According to r²SCAN+rVV10, Br8GePbSn2 (P2/m, monoclinic) has an electron occupation of the 6s subshell per lead atom of 2.0, a centre of gravity of the occupied Pb 6s states with respect to the top of the valence band of -7.52 eV, an electron occupation of the 6p subshell per lead atom of 1.4, an electron occupation of the 5s subshell per tin atom of 1.9, a centre of gravity of the occupied Sn 5s states with respect to the top of the valence band of -5.48 eV and an electron occupation of the 5p subshell per tin atom of 1.4. According to DFT-r2SCAN, CRh6Zr2 (Fm-3m, cubic) has an EFG Vzz (Zr) of 0.00 ×10²¹ V/m², an EFG Vzz (Rh) of -1.34 ×10²¹ V/m², an electric field gradient asymmetry η at the rhodium nucleus of 0.00 and an EFG Vzz (C) of 0.00 ×10²¹ V/m². According to DFT-r2SCAN, Cs2KCmF6 (P-1, triclinic) has a Cm 5f electron count per atom (filled states) of 7.1, a centroid of the occupied Cm 5f PDOS (VBM set to zero) of -0.42 eV, an electron occupation of the 2p subshell per fluorine atom of 5.7 and a centre of gravity of the occupied F 2p states with respect to the top of the valence band of -3.27 eV. At the DFT-r2SCAN level, Ca2Cu3MgSn4 (P-4m2, tetragonal) shows a heat of formation of -0.33 eV/atom.